hybrid DFT (HSE06) predicts that Tc_Sn in rutile tin dioxide (charge +2, spin 1/2, about D2h symmetry, nucleus: Sn with 6 O at 2.04 to 2.17 Å, 3.76 Å from the atom with the most spin, mean of 4 alike) (remark: the isotropic part lacks core polarization) has an isotropic ¹¹⁹Sn hyperfine coupling constant A_iso of -56.0 MHz and an anisotropic part (A∥ − a)/2 of the ¹¹⁹Sn hyperfine interaction of -4.47 MHz.